| crystal | symmetry | functional | result |
|---|---|---|---|
| Fe1 La2 Mn1 O6 | P-1, no. 2 | r²SCAN+U | net moment 0.40 μB per atom |
| Fe2 Na1 O6 Tl1 | P2_1, no. 4 | r²SCAN+U | volume 10.6 Å³ per atom |
| Mo1 Pt2 Si3 | Pmc2_1, no. 26 | PBE | energy of formation -0.63 eV per atom |
| Ba1 Bi2 Mg1 Mn1 | P-3m1, no. 164 | r2SCAN | volume 33.3 Å³ per atom |
| Au4 Ho1 Mg2 | I4/mmm, no. 139 | vdW-DF3-opt2 | energy of formation -0.70 eV per atom |
| O6 Os1 Sb1 Sr2 | P2_1/c, no. 14 | r2SCAN | energy of formation -2.02 eV per atom |
| F3 O1 Os1 | Aem2, no. 39 | r2SCAN | largest atomic moment 0.95 μB; magnetisation 0.00 T; lead of parallel spins over the best other order -234 meV per magnetic atom |
| Tl2PtI2Cl4 | I4/mmm | r²SCAN+rVV10 | net moment 0.00 μB per atom |